Computed values

low-density amorphous InGaZnO4 (4.75 g/cm³), O atom (bonded to 2 In and 2 Zn; 2.55 Å from the defect) at an O vacancy holding one H (charge +1; as H on metal; the missing O was bonded to 2 In and 1 Ga; nearest metals Ga at 1.7 Å, In at 2.0 Å, In at 2.4 Å, Ga at 3.3 Å and Zn at 3.8 Å) by r2SCAN (remark: not checked against measurements; a learned potential made the glass; without the cell's charged background, about 0.2 eV higher per unit of positive charge; with the core hole its sign may differ) -> initial-state oxygen 1s core-electron binding energy minus its mean value in the film without defects 0.34 eV, initial-state O 1s core-level binding energy shift relative to the same atom in the defect-free structure 0.64 eV